Compound; Space group; Case; Functional; Remark; Result
Pb5ZnS3Te3; P3m1; -; SevenNet-l3i5 (machine-learned potential); -; average volume per atom 30.0 A^3/atom
InIrCa2O6; C2/m; -; MACE-MPA-0 (machine-learned potential); -; "shear modulus (VRH average) 44.91 GPa; polycrystalline Young's modulus (Hill) 121.3 GPa; ν_VRH 0.350; polycrystalline P-wave velocity 5.582 km s⁻¹; polycrystalline transverse sound velocity 2.679 km s⁻¹; Debye characteristic temperature from elastic data 383.1 K"
Sc2Te3; Fmm2; -; r²SCAN+D3(BJ); -; calculated bandgap energy 0.67 eV
VS2; R3m; -; RPA@r²SCAN; doubtful: it includes the strain energy of another functional's geometry; formation energy from the elements -1.03 eV/atom
SnZnAg2S4; I-42m; external pressure of 4.5 GPa; r2SCAN meta-GGA; -; average volume per atom 21.5 A^3/atom
MnCoGe; P63/mmc; -; HISS; -; calculated bandgap energy 0.00 eV
Hf2ZrBaO7; C2; -; GGA-PBEsol; -; "hole conductivity effective mass (directional harmonic mean) 2.105 m_e; shear modulus (VRH average) 67.80 GPa; polycrystalline Young's modulus (Hill) 177.3 GPa; ν_VRH 0.307; polycrystalline P-wave velocity 5.503 km s⁻¹"
WNb6; R-3; -; GFN1-xTB (tight binding); -; average volume per atom 18.6 A^3/atom
AgHfSiAs; P4/nmm; constrained to the HfCuSiAs lattice; GGA-PBEsol; -; "nearest-neighbor distance averaged over all atoms 2.611 Å; mean Ag-site bond distance (CN = 8) 2.630 Å"
C12H12Br4CuN2; P-1; -; PBEsol+DMFT; -; "largest long-lived d-shell local moment in the paramagnetic state 0.214 μB; largest equal-time local magnetic moment of any d shell 0.554 μB"
Ag2BaSi; R3m; -; HSE06 hybrid DFT; -; "electronic density of states near the Fermi level (within about 0.2 eV) 0.456 states/eV per atom; mean Fermi speed 4.309 10⁵ m/s"
Ca3LaSe4; Cmmm; -2.25% uniaxial strain along [010]; r2SCAN meta-GGA; -; "length of lattice vector a 8.506 Å; b lattice parameter 11.71 Å; c-axis lattice parameter 4.226 Å; ρ 4.539 g/cm^3; nearest-neighbor distance averaged over all atoms 2.916 Å; shortest center-to-vertex distance in the La coordination polyhedron 2.968 Å"
AuCr3; Pm-3n; -; HSE03; -; calculated bandgap energy 0.00 eV
Sr4Sb2O; I4mm; -; vdW-DF2; -; "elastic stiffness c33 46.27 GPa; elastic stiffness c44 24.07 GPa; ν_VRH 0.225; polycrystalline P-wave velocity 3.946 km s⁻¹; polycrystalline transverse sound velocity 2.351 km s⁻¹; Debye characteristic temperature from elastic data 242.5 K"
Ca2PtO4; Cmmm; -; BEEF-vdW; -; incompressibility 92 GPa
Sn3HfO8; Cmmm; -2.25% equibiaxial strain in (100); GGA-PBEsol; -; average volume per atom 11.8 A^3/atom